DFT results

Formula & Symmetry & Method & Result \\
\hline
HfTi2GeO8 & Cmmm & DFT (PBEsol) & formation energy -2.89 eV atom⁻¹ \\
Fe$_{2}$Co$_{2}$Si & R$\bar{3}$m, no. 166 & HSE03 & net spin moment 1.72 μ_B/atom \\